[rev-vdW-DF2] HI on N(CH₃)₂-precovered Mo(110) (4.5 N(CH₃)₂/nm²), in-plane cell area 1.12 nm² (remark: the layer rearranges into a higher form than its reference, and a lower one may exist): shortest bond from adsorbate I to surface Mo = 2.77 Å, I-H bond length within the adsorbate = 1.77 Å